With ωB97M-V//r²SCAN+rVV10, we obtain for the ligand transfer F* + AlCl(CH3)2 → CH3* + AlFCl(CH3), which hands CH3 to a top Sc atom (originally bonded to 5 F; already with 2 CH3 in place of as many F) on ScF3(100) at its fivefold site (1.62 nm^2 surface supercell) (remark: not checked against measurements; other bonds change too; the product has a lower form) a ΔE_rxn (separated reactants → separated products) of 1.37 eV and a reaction energy of the product desorption step of 1.15 eV.

Calculations on an interstitial Co atom (Co_i) in tetragonal PbTiO3 in P4mm, #99 with DD-RSH-CAM (remark: a lower state may be missing; a further charge may be stable; this method missed its lab check) yield a q_min (lowest stable charge state) of -1 e.

With PBEsol on r²SCAN geometries, we obtain for Mn diffusion by exchange with a vacancy in AuAl2 in Fm-3m, #225 (Al-site substitutional–vacancy pair, vacancy also on the Al site) (remark: not checked against measurements; activation energies built on it missed their lab check) an activation energy for migration in three dimensions of 0.96 eV and a maximum saddle-point energy of the dopant-moving jumps, with the lowest dopant–vacancy pair as zero of 0.96 eV.

Calculations on a Zn atom (bonded to 5 O; 3.94 Å from the defect) at an O vacancy holding one H (charge -1; as H on metal; the missing O was bonded to 2 Ga and 1 Zn; nearest metals Ga at 1.6 Å, Zn at 1.7 Å, Ga at 1.9 Å, Ga at 2.9 Å and Zn at 3.4 Å) in a-In–Ga–Zn–O with cation ratio In:Ga:Zn = 1:3:2 with r²SCAN (remark: such values missed their lab check; a learned potential made the glass; it may ionize in a larger cell; metals trap two of the electrons, and in HSE06 such forms are almost never as stable as charge +1) yield a ⁶⁷Zn NMR quadrupolar coupling parameter C_Q of -13.6 MHz and an EFG asymmetry parameter η of 0.66.

Calculations on Hf on Y's site next to Zr on Y's site in cubic Y2O3 in Ia-3 (charge +1, spin 1/2, on the Y site with 6 O at a mean 2.28 Å and the Y site with 6 O at a mean 2.28 Å, about C1 symmetry, nucleus: Zr with 6 O at 2.11 to 2.26 Å, part of the defect and with the most spin) with HSE yield an atomic spin population (Voronoi partitioning) of 0.302 electrons, an integrated s spin density inside the atomic PAW sphere of 0.028 electrons, a p-projected spin magnetization within the atom's PAW sphere of 0.004 electrons, a d-projected spin magnetization within the atom's PAW sphere of 0.151 electrons and a f-electron spin density integrated over the atomic PAW sphere of 0.001 electrons.

Calculations on Ca replacing Ge (CaGe) in rutile GeO2 in P42/mnm, #136 with HSE (remark: the host's gap may be too narrow) yield an E(0/-) - E_VBM of 0.52 eV, an E_CBM - E(0/-) of 3.26 eV, an E(-/2-) - E_VBM of 0.85 eV and an E_CBM - E(-/2-) of 2.93 eV.

With transition-state theory with Eckart tunneling on ωB97M-V//ωB97X-D3(BJ), we obtain for the reaction of TaBr2I3 with HI to form TaBrI4 and HBr in the gas phase (remark: this method missed its lab check on rates) a log10 of the high-pressure-limit rate constant (cm³ molecule⁻¹ s⁻¹) at 100 °C of -18.9, a log10 of the high-pressure-limit rate constant (cm³ molecule⁻¹ s⁻¹) at 200 °C of -17.8, a log10 of the high-pressure-limit rate constant (cm³ molecule⁻¹ s⁻¹) at 300 °C of -17.0 and a log10 of the high-pressure-limit rate constant (cm³ molecule⁻¹ s⁻¹) at 400 °C of -16.4.

With B3LYP-D4/C-PCM with 12 explicit outer waters, we obtain for Ce(C4H5O6)(H2O)6²⁺ (aq) (square antiprismatic, doublet, ligand bound by 1 alcohol OH and 1 carboxyl O, protonated at alcohol O, carboxyl O and coordinated alcohol O; ligand, in any protonation state: L-tartrate) an avg. d(Ce–O_carboxyl) of 2.465 Å, an average bond distance between Ce and the ligand's alcohol OH group of 2.552 Å, a mean Ce–O(water) bond distance of 2.587 Å, a no. of H-bonds donated to outer H₂O of 13 and a hydrogen-bond number N_HB (donor: outer waters, acceptor: solute) of 7.

Calculations on H on As's site in zinc-blende InAs in F-43m (neutral, H relaxed off the site, like an interstitial beside a vacancy, 1e20 defects/cm³) with PBEsol (partly with r²SCAN force constants) + T-matrix and Boltzmann transport (remark: the same calculation in r2SCAN missed its lab check; from a small supercell, whose images affect the defect strongly; the host's gap nearly or wholly closes in this functional; rough, as a distortion around the defect is nearly unstable) yield a mean phonon-defect scattering rate at 0.5 THz (mass perturbation only) of 0.030 ns⁻¹, a mean phonon-defect scattering rate at 1 THz (mass perturbation only) of 0.65 ns⁻¹, a mean phonon-defect scattering rate at 1.5 THz (mass perturbation only) of 8.9 ns⁻¹ and a mean phonon-defect scattering rate at 2 THz (mass perturbation only) of 13 ns⁻¹.

Calculations on CH3 adsorbate on CoSi2(111) (Si termination) precovered with diisopropyl-diazabutadiene at 0.7 nm⁻² (1.49 nm² cell, iPr-dad: 1,4-diisopropyl-1,4-diazabutadiene) with RPBE//rev-vdW-DF2 (remark: the same calculation in rev-vdW-DF2 missed its lab check on clean surfaces) yield an adsorption energy (negative values indicate binding) of -1.88 eV.

With DD-RSH-CAM, we obtain for an interstitial Cu atom (Cu_i) in ordered Ga0.5Al0.5Sb in P-4m2, #115 (ordered alloy) a d_min(Cu–Ga), q = +1 of 2.59 Å and a d_min(Cu–Ga), q = 0 of 2.66 Å.

Calculations on the reaction Ir(CH2CHCHCH2)(Cp)* → Ir(CH2CHCHCH2)* + (Cp)* on Ir(211) precovered with 7.7 O per nm² (1.82 nm² cell) with harmonic transition-state theory on r²SCAN+rVV10//rev-vdW-DF2 (remark: the same calculation in rev-vdW-DF2 missed its lab check on clean surfaces' barriers; the barrier may be too high, as the path starts above the reactants' lowest state; DFT didn't follow the whole path; may be too fast, as any rise to the separated fragments isn't counted) yield a log₁₀ of the forward rate constant k_f (s⁻¹) at 200 °C of -4.9, a log₁₀ of the forward rate constant k_f (s⁻¹) at 300 °C of -1.9, a log₁₀ of the forward rate constant k_f (s⁻¹) at 400 °C of 0.2 and a log10 of the reactive sticking coefficient at 300 °C, neglecting site blocking by the layer of 0.0.

With r²SCAN, we obtain for a Ga atom (neighbours O at 1.83, 1.90, 2.12 and 2.23 Å; H at 1.58 Å; nearest metal Ga at 2.86 Å; 1.58 Å from the defect) at an O vacancy holding one H (charge +1; as H on metal; the missing O was bonded to 3 Ga; nearest metals Ga at 2.0 Å, Ga at 2.1 Å, Ga at 2.2 Å, In at 3.5 Å and In at 3.7 Å) in non-crystalline In-Ga oxide of metal composition In:Ga = 1:5 (remark: not checked against measurements; a learned potential made the glass; without the cell's charged background, about 0.2 eV higher per unit of positive charge; with the core hole its sign may differ) a ΔE_B(Ga 1s, initial state) with respect to the pristine-film Ga average of 0.34 eV and an initial-state Ga 1s core-level shift (CLS) from the same atom's binding energy in the pristine structure of 0.03 eV.

Calculations on Ge replacing Te (GeTe) in rhombohedral Bi2Te3 (6c site, 3 Bi and 2 Te neighbors at an average distance of 3.36 Å) with HSE (remark: spin-orbit coupling matters here, and is left out; this method missed its lab check) yield an E(4+/2-) - E_VBM of 0.35 eV and an E_CBM - E(4+/2-) of 0.51 eV.

Calculations on V_O near the a-SiO2/β-Ga2O3(-201) interface (5.7 Å deep in the a-SiO2 layer measured from interface 1, bonded to 2 Si) with r²SCAN (remark: one site in one model; a metastable level in HSE06; the same calculation in HSE06 missed its lab check) yield an ε(+1/0) above the β-Ga2O3 valence band maximum of 0.13 eV.

Calculations on formation of cyclo[CCCHCHCH]* and H* from cyclo[CCHCHCHCH]* on the Ti5Si3(0001) facet with Si/Ti termination with optB88-vdW//rev-vdW-DF2 (remark: not checked against measurements; the program warned about an electronic state) yield a surface reaction energy ΔE, each adsorbate in its own cell of -1.61 eV.

With LDA on r²SCAN+rVV10 geometries, we obtain for a freestanding (110)-oriented rutile SnO2 (P42/mnm) film 4 cation layers thick (2×1 lateral supercell (A = 43 Å²), top and bottom surfaces each carrying 2 HF) (remark: not checked against measurements; sensitive to the arrangement of H) an absolute vacuum-level difference between the two surfaces of 0.00 eV.

With optB86b-vdW on r²SCAN geometries, we obtain for Mo diffusion by exchange with a vacancy in OsAl in Pm-3m, #221 (starting from Mo_Os + V_Os, lowest-energy pair with Mo moved to the Al site) (remark: the same calculation in r2SCAN missed its lab check; an upper bound) an activation energy for diffusion with a frozen-in vacancy concentration of 2.59 eV.

Calculations on a Ga atom (bonded to 4 O; 2.50 Å from the defect) at interstitial H (charge +1; as a hydroxyl; nearest metals Ga at 2.5 Å, Ga at 2.5 Å, Ga at 2.7 Å, Ga at 2.9 Å and Ga at 3.1 Å) in a-Ga2O3 with LAK on r²SCAN geometries (remark: such values missed their lab check; a learned potential made the glass) yield a ⁷¹Ga quadrupolar coupling constant C_Q of 20.4 MHz.

Calculations on a defect pair of C replacing O and an interstitial Cu atom (C_O–Cu_i) in α-quartz SiO2 (lowest formation energy configuration for each q) with HSE (remark: not checked against measurements) yield an E(0/-) - E_VBM of 5.27 eV, a dε(0/-1)/dP, referenced to the VBM of -10 meV/GPa and a pressure dependence of the (0/-1) level depth below E_C, d(E_C − E_T)/dP of 116 meV/GPa.

Calculations on the V_O + 2F defect close to the Si4O5N2/Si(001) interface (1.5 angstroms inside the Si4O5N2 (amorphous) from interface 1) with HISS (remark: one site in one model; not checked against measurements) yield an E_B (positive = exothermic binding) from 2 atomic F, same charge 0 on both sides of the reaction of 10.21 eV, a binding energy vs. 2 free F atoms (bound if > 0), Fermi energy at the valence-band maximum of Si of 10.21 eV, an E_bind (positive = bound) referenced to 2 F atoms in vacuum, E_F = (E_VBM + E_CBM)/2 of Si of 10.21 eV and a binding energy of 2 F atoms with respect to free atoms, positive for bound, Fermi level at the Si conduction-band edge of 10.21 eV.

With RPBE on rescaled rev-vdW-DF2 geometries, we obtain for subsurface interstitial F under the Ru/Si-terminated CsCl-type RuSi(110) surface (the most weakly bound atom of an adsorbed layer of 5.5 F atoms/nm² (4 per cell), with the others left on the surface, most stable site 2.15 to 4.3 Å deep) (remark: the same calculation in rev-vdW-DF2 missed its lab check on pure metals; a host atom moved far off its site; metastable, as a structure with a displaced host atom lies lower; reference state: metastable, as a structure with another adatom moved lies lower) an energy relative to the adsorbed state F* of 4.58 eV.

Calculations on a wurtzite Al0.67Sc0.33N(0001) capacitor with short-circuited Mo(110) electrodes (8 cation planes thick, ordered alloy with zigzag chains of the rarer cation, bcc Mo strained to fit the film, abrupt single-domain model, polarized from bottom to top, with one N moved from the film's outermost layer into the electrode at the top interface, one per 83 Å², neutral cell, planes counted from the interface that the polarization points away from) with r²SCAN+rVV10 (remark: not checked against measurements) yield an out-of-plane polar displacement of cations relative to anions in cation layer 1 of 0.53 Å, an out-of-plane polar displacement of cations relative to anions in cation layer 2 of 0.50 Å, an out-of-plane polar displacement of cations relative to anions in cation layer 3 of 0.51 Å, an out-of-plane polar displacement of cations relative to anions in cation layer 4 of 0.51 Å, an out-of-plane polar displacement of cations relative to anions in cation layer 5 of 0.51 Å and an out-of-plane polar displacement of cations relative to anions in cation layer 6 of 0.51 Å.

With HISS, we obtain for a defect pair of C replacing Si and C replacing Si (CSi–CSi) in beta-Si3N4 in P63/m, #176 (total spin moment of 1 μB in the +1 charge state and 0 μB in the 0 charge state, with a metastable structure in the +1 charge state) (remark: the pair isn't bound at some charges; such values missed their lab check) a vertical emission energy for radiative electron capture at charge state +1 of 4.37 eV, a vertical defect-to-conduction-band transition energy, initial charge 0 of 6.33 eV, a vertical optical emission energy, defect to valence band, charge 0 before capture of 0.29 eV and a vertical hole photoionization energy of the defect in charge state +1 of 2.25 eV.